Relaxed structures from a DFT study of the ligand transfer F* + Si(CH3)4 → CH3* + SiF(CH3)3, which hands CH3 to a top Li atom (originally bonded to 5 F) on LiF(100)

They can include metastable forms and reference structures, such as a clean host or a free molecule. Learned potentials proposed many of the starting structures, and made any amorphous part.

A slab (C4F75H12Li75Si), relaxed in r2SCAN+rVV10 with the first 60 atoms held:
167
Lattice="11.5842 0 0 -5.4514 10.2214 0 0 0 27.5" pbc="T T F"
F 0 0 6
F 2.726 0.682 6
F 5.452 1.363 6
F 8.177 2.044 6
F -0.681 2.726 6
F 2.045 3.407 6
F 4.77 4.088 6
F 7.496 4.77 6
F -1.363 5.451 6
F 1.363 6.133 6
F 4.089 6.814 6
F 6.814 7.496 6
F -2.044 8.177 6
F 0.682 8.859 6
F 3.407 9.54 6
Li 7.155 0.34 6.057
Li 9.881 1.022 6.057
Li 1.022 1.703 6.057
Li 3.748 2.385 6.057
Li 6.473 3.066 6.057
Li 9.199 3.748 6.057
Li 0.341 4.429 6.057
Li 3.066 5.111 6.057
Li 5.792 5.792 6.057
Li -3.066 6.473 6.057
Li -0.341 7.155 6.058
Li 2.385 7.836 6.057
Li 5.111 8.518 6.057
Li -3.748 9.199 6.057
Li -1.022 9.881 6.057
Li 0 0 7.998
F 7.155 0.341 8.009
Li 2.725 0.681 7.998
F 9.881 1.022 8.008
Li 5.451 1.363 7.999
F 1.023 1.704 8.008
Li 8.177 2.044 7.998
F 3.748 2.385 8.009
Li -0.682 2.725 7.998
F 6.474 3.067 8.008
Li 2.044 3.407 7.998
F 9.2 3.748 8.008
Li 4.77 4.088 7.998
F 0.341 4.429 8.008
Li 7.495 4.77 7.998
F 3.067 5.111 8.009
Li -1.363 5.451 7.998
F 5.793 5.792 8.008
Li 1.363 6.133 7.998
F -3.066 6.474 8.008
Li 4.088 6.814 7.998
F -0.34 7.155 8.008
Li 6.814 7.495 7.998
F 2.385 7.837 8.009
Li -2.045 8.177 7.998
F 5.111 8.518 8.008
Li 0.681 8.858 7.998
F -3.747 9.199 8.008
Li 3.407 9.54 7.998
F -1.022 9.881 8.008
F 0 -0.001 9.993
Li 7.155 0.34 9.993
F 2.726 0.681 9.993
Li 9.881 1.022 9.993
F 5.452 1.362 9.993
Li 1.022 1.703 9.993
F 8.177 2.044 9.993
Li 3.748 2.385 9.993
F -0.681 2.726 9.993
Li 6.474 3.066 9.993
F 2.045 3.408 9.995
Li 9.2 3.748 9.994
F 4.77 4.089 9.995
Li 0.341 4.429 9.994
F 7.495 4.77 9.994
Li 3.067 5.111 9.995
F -1.363 5.452 9.993
Li 5.792 5.792 9.994
F 1.363 6.133 9.994
Li -3.066 6.474 9.993
F 4.088 6.815 9.994
Li -0.341 7.155 9.994
F 6.814 7.496 9.994
Li 2.385 7.836 9.994
F -2.044 8.177 9.993
Li 5.111 8.518 9.994
F 0.682 8.858 9.995
Li -3.748 9.199 9.993
F 3.407 9.54 9.995
Li -1.022 9.88 9.994
Li 0 0.001 11.988
F 7.155 0.341 11.981
Li 2.725 0.68 11.987
F 9.88 1.022 11.979
Li 5.453 1.361 11.986
F 1.021 1.702 11.976
Li 8.179 2.043 11.988
F 3.75 2.384 11.977
Li -0.68 2.726 11.989
F 6.473 3.064 11.977
Li 2.045 3.409 11.988
F 9.201 3.746 11.976
Li 4.771 4.09 11.992
F 0.34 4.43 11.979
Li 7.496 4.771 11.987
F 3.068 5.113 11.984
Li -1.363 5.451 11.989
F 5.79 5.793 11.981
Li 1.363 6.132 11.991
F -3.066 6.474 11.978
Li 4.088 6.816 11.99
F -0.341 7.155 11.978
Li 6.815 7.496 11.989
F 2.385 7.837 11.98
Li -2.044 8.177 11.989
F 5.11 8.518 11.979
Li 0.681 8.859 11.991
F -3.748 9.2 11.977
Li 3.406 9.54 11.99
F -1.021 9.881 11.979
Li 7.155 0.341 13.936
Li 9.881 1.022 13.931
Li 1.021 1.702 13.927
Li 3.748 2.38 13.921
Li 6.476 3.063 13.921
Li 9.202 3.747 13.928
Li 0.341 4.43 13.934
Li 3.065 5.124 13.942
Li 5.787 5.804 13.937
Li -3.068 6.475 13.933
Li -0.343 7.153 13.931
Li 2.383 7.838 13.932
Li 5.112 8.52 13.929
Li -3.747 9.198 13.93
Li -1.022 9.879 13.933
F 0 0 13.99
F 2.726 0.68 13.987
F 5.451 1.365 13.995
F 8.176 2.044 13.992
F -0.681 2.725 13.989
F 2.044 3.4 13.976
F 4.773 4.084 13.995
F 7.501 4.763 13.973
F -1.364 5.451 13.991
F 1.361 6.135 13.988
F 4.088 6.819 13.997
F 6.815 7.499 13.984
F -2.045 8.177 13.99
F 0.681 8.86 13.991
F 3.408 9.54 13.993
H 3.006 4.164 16.058
H 6.438 5.113 16.053
H 5.301 2.411 16.653
H 2.888 5.809 16.705
H 5.678 6.585 16.683
C 3.079 4.765 16.967
C 6.057 5.597 16.955
H 2.27 4.44 17.626
H 6.916 5.746 17.615
C 5.256 2.746 17.694
Si 4.749 4.548 17.795
H 6.242 2.582 18.135
H 4.548 2.1 18.219
C 4.61 5.073 19.589
H 4.326 6.126 19.67
H 3.856 4.487 20.119
H 5.559 4.947 20.114

A slab (C4F75H12Li75Si), relaxed in r2SCAN+rVV10 with the first 60 atoms held:
167
Lattice="11.5842 0 0 -5.4514 10.2214 0 0 0 27.5" pbc="T T F"
F 0 0 6
F 2.726 0.682 6
F 5.452 1.363 6
F 8.177 2.044 6
F -0.681 2.726 6
F 2.045 3.407 6
F 4.77 4.088 6
F 7.496 4.77 6
F -1.363 5.451 6
F 1.363 6.133 6
F 4.089 6.814 6
F 6.814 7.496 6
F -2.044 8.177 6
F 0.682 8.859 6
F 3.407 9.54 6
Li 7.155 0.34 6.057
Li 9.881 1.022 6.057
Li 1.022 1.703 6.057
Li 3.748 2.385 6.057
Li 6.473 3.066 6.057
Li 9.199 3.748 6.057
Li 0.341 4.429 6.057
Li 3.066 5.111 6.057
Li 5.792 5.792 6.057
Li -3.066 6.473 6.057
Li -0.341 7.155 6.058
Li 2.385 7.836 6.057
Li 5.111 8.518 6.057
Li -3.748 9.199 6.057
Li -1.022 9.881 6.057
Li 0 0 7.998
F 7.155 0.341 8.009
Li 2.725 0.681 7.998
F 9.881 1.022 8.008
Li 5.451 1.363 7.999
F 1.023 1.704 8.008
Li 8.177 2.044 7.998
F 3.748 2.385 8.009
Li -0.682 2.725 7.998
F 6.474 3.067 8.008
Li 2.044 3.407 7.998
F 9.2 3.748 8.008
Li 4.77 4.088 7.998
F 0.341 4.429 8.008
Li 7.495 4.77 7.998
F 3.067 5.111 8.009
Li -1.363 5.451 7.998
F 5.793 5.792 8.008
Li 1.363 6.133 7.998
F -3.066 6.474 8.008
Li 4.088 6.814 7.998
F -0.34 7.155 8.008
Li 6.814 7.495 7.998
F 2.385 7.837 8.009
Li -2.045 8.177 7.998
F 5.111 8.518 8.008
Li 0.681 8.858 7.998
F -3.747 9.199 8.008
Li 3.407 9.54 7.998
F -1.022 9.881 8.008
F 0 -0.001 9.993
Li 7.155 0.34 9.993
F 2.726 0.68 9.993
Li 9.881 1.022 9.994
F 5.452 1.362 9.993
Li 1.022 1.702 9.993
F 8.178 2.043 9.994
Li 3.748 2.385 9.993
F -0.681 2.725 9.993
Li 6.474 3.066 9.993
F 2.044 3.407 9.993
Li 9.2 3.748 9.994
F 4.77 4.088 9.994
Li 0.34 4.43 9.993
F 7.495 4.77 9.993
Li 3.067 5.111 9.994
F -1.362 5.452 9.993
Li 5.792 5.792 9.994
F 1.363 6.132 9.994
Li -3.066 6.474 9.994
F 4.089 6.815 9.993
Li -0.341 7.155 9.994
F 6.814 7.495 9.993
Li 2.385 7.836 9.994
F -2.044 8.177 9.994
Li 5.111 8.518 9.993
F 0.681 8.859 9.994
Li -3.748 9.198 9.994
F 3.407 9.54 9.994
Li -1.022 9.88 9.993
Li 0.001 -0.001 11.989
F 7.155 0.34 11.98
Li 2.726 0.68 11.988
F 9.881 1.02 11.98
Li 5.451 1.36 11.987
F 1.022 1.701 11.976
Li 8.179 2.043 11.988
F 3.749 2.382 11.975
Li -0.68 2.725 11.989
F 6.474 3.064 11.976
Li 2.044 3.407 11.984
F 9.201 3.746 11.978
Li 4.77 4.09 11.99
F 0.34 4.429 11.978
Li 7.495 4.771 11.987
F 3.068 5.113 11.981
Li -1.363 5.451 11.99
F 5.791 5.793 11.981
Li 1.362 6.133 11.99
F -3.065 6.474 11.979
Li 4.09 6.816 11.989
F -0.341 7.155 11.979
Li 6.815 7.495 11.99
F 2.385 7.837 11.98
Li -2.044 8.177 11.991
F 5.111 8.518 11.979
Li 0.681 8.858 11.991
F -3.747 9.2 11.98
Li 3.407 9.539 11.99
F -1.021 9.88 11.98
Li 7.156 0.339 13.934
Li 9.881 1.022 13.931
Li 1.021 1.701 13.928
Li 3.745 2.382 13.92
Li 6.477 3.06 13.918
Li 9.202 3.746 13.929
Li 0.341 4.431 13.934
Li 3.07 5.121 13.931
Li 5.79 5.804 13.941
Li -3.067 6.473 13.935
Li -0.341 7.154 13.933
Li 2.383 7.836 13.932
Li 5.112 8.521 13.93
Li -3.747 9.198 13.933
Li -1.022 9.879 13.936
F 0 0 13.991
F 2.727 0.682 13.992
F 5.452 1.363 13.991
F 8.176 2.043 13.992
F -0.68 2.724 13.991
F 2.043 3.4 13.973
F 4.769 4.082 13.99
F 7.499 4.764 13.976
F -1.364 5.45 13.991
F 1.362 6.135 13.985
F 4.089 6.818 13.995
F 6.815 7.497 13.988
F -2.044 8.177 13.991
F 0.681 8.859 13.992
F 3.407 9.539 13.992
H 2.846 4.156 16.065
H 6.321 4.976 16.064
H 5.133 2.283 16.516
H 2.814 5.763 16.81
H 5.641 6.43 16.814
C 2.967 4.698 17.006
C 5.98 5.408 17.007
C 5.064 2.549 17.575
H 2.158 4.369 17.662
H 6.856 5.47 17.658
Si 4.636 4.361 17.792
H 4.306 1.904 18.027
H 6.023 2.305 18.038
C 4.542 4.772 19.618
H 4.323 5.831 19.773
H 3.758 4.197 20.118
H 5.487 4.554 20.122

A slab (CF74H3Li75), relaxed in r2SCAN+rVV10 with the first 60 atoms held:
153
Lattice="11.5842 0 0 -5.4514 10.2214 0 0 0 27.5" pbc="T T F"
F 0 0 6
F 2.726 0.682 6
F 5.452 1.363 6
F 8.177 2.044 6
F -0.681 2.726 6
F 2.045 3.407 6
F 4.77 4.088 6
F 7.496 4.77 6
F -1.363 5.451 6
F 1.363 6.133 6
F 4.089 6.814 6
F 6.814 7.496 6
F -2.044 8.177 6
F 0.682 8.859 6
F 3.407 9.54 6
Li 7.155 0.34 6.057
Li 9.881 1.022 6.057
Li 1.022 1.703 6.057
Li 3.748 2.385 6.057
Li 6.473 3.066 6.057
Li 9.199 3.748 6.058
Li 0.341 4.429 6.057
Li 3.066 5.111 6.057
Li 5.792 5.792 6.057
Li -3.066 6.473 6.057
Li -0.341 7.155 6.058
Li 2.385 7.836 6.057
Li 5.111 8.518 6.057
Li -3.748 9.199 6.057
Li -1.022 9.881 6.058
Li 0 0 7.998
F 7.155 0.341 8.009
Li 2.725 0.681 7.998
F 9.881 1.022 8.008
Li 5.451 1.363 7.999
F 1.023 1.704 8.008
Li 8.177 2.044 7.998
F 3.748 2.385 8.009
Li -0.682 2.725 7.998
F 6.474 3.067 8.008
Li 2.044 3.407 7.998
F 9.2 3.748 8.008
Li 4.77 4.088 7.998
F 0.341 4.429 8.008
Li 7.495 4.77 7.998
F 3.067 5.111 8.009
Li -1.363 5.451 7.998
F 5.793 5.792 8.008
Li 1.363 6.133 7.998
F -3.066 6.474 8.008
Li 4.088 6.814 7.998
F -0.34 7.155 8.008
Li 6.814 7.495 7.998
F 2.385 7.837 8.009
Li -2.045 8.177 7.998
F 5.111 8.518 8.008
Li 0.681 8.858 7.998
F -3.747 9.199 8.008
Li 3.407 9.54 7.998
F -1.022 9.881 8.008
F 0.002 0 9.99
Li 7.154 0.34 9.994
F 2.729 0.686 9.997
Li 9.881 1.022 9.993
F 5.45 1.369 9.997
Li 1.022 1.704 9.995
F 8.172 2.048 9.995
Li 3.744 2.378 9.992
F -0.681 2.726 9.99
Li 6.479 3.063 9.992
F 2.051 3.409 9.998
Li 9.199 3.75 9.994
F 4.77 4.089 9.988
Li 0.341 4.428 9.995
F 7.489 4.769 9.998
Li 3.061 5.114 9.992
F -1.364 5.452 9.99
Li 5.796 5.798 9.992
F 1.369 6.13 9.995
Li -3.065 6.474 9.995
F 4.091 6.808 9.998
Li -0.341 7.155 9.994
F 6.811 7.491 9.997
Li 2.387 7.837 9.994
F -2.045 8.178 9.99
Li 5.111 8.519 9.995
F 0.681 8.859 9.99
Li -3.748 9.199 9.996
F 3.408 9.54 9.99
Li -1.022 9.88 9.995
Li 4.769 4.087 11.911
Li 0.001 0.002 11.988
F 7.159 0.342 11.969
Li 2.725 0.681 11.995
F 9.881 1.024 11.972
Li 5.452 1.359 12.003
F 1.022 1.7 11.971
Li 8.177 2.045 11.992
F 3.761 2.405 12.003
Li -0.682 2.726 11.986
F 6.45 3.08 12.005
Li 2.041 3.406 12.003
F 9.2 3.746 11.97
F 0.34 4.433 11.969
Li 7.497 4.772 12.004
F 3.09 5.096 12.007
Li -1.362 5.453 11.986
F 5.779 5.77 12.012
Li 1.364 6.133 11.993
F -3.066 6.48 11.971
Li 4.089 6.816 12.004
F -0.34 7.155 11.973
Li 6.815 7.497 11.997
F 2.383 7.836 11.97
Li -2.043 8.179 11.988
F 5.116 8.522 11.971
Li 0.682 8.858 11.986
F -3.748 9.199 11.978
Li 3.408 9.542 11.985
F -1.025 9.879 11.971
Li 7.154 0.332 13.927
Li 9.877 1.027 13.93
Li 1.011 1.706 13.93
Li 9.206 3.754 13.926
Li 0.333 4.424 13.927
Li -3.051 6.476 13.928
Li -0.335 7.154 13.93
Li 2.388 7.846 13.925
Li 5.106 8.534 13.927
Li -3.747 9.201 13.935
Li -1.014 9.872 13.93
F -0.003 0.004 13.986
F 2.722 0.675 13.987
F 5.463 1.326 13.962
F 8.18 2.045 13.987
Li 3.728 2.349 13.969
F -0.692 2.725 13.98
Li 6.502 3.034 13.975
F 2.007 3.4 13.962
F 7.534 4.787 13.961
Li 3.025 5.121 13.977
F -1.351 5.455 13.98
Li 5.816 5.832 13.99
F 1.362 6.135 13.987
F 4.085 6.857 13.96
F 6.819 7.505 13.994
F -2.04 8.176 13.986
F 0.686 8.849 13.98
F 3.405 9.552 13.98
C 4.757 4.062 15.111
H 5.753 4.057 15.592
H 4.321 4.962 15.584
H 4.247 3.262 15.676
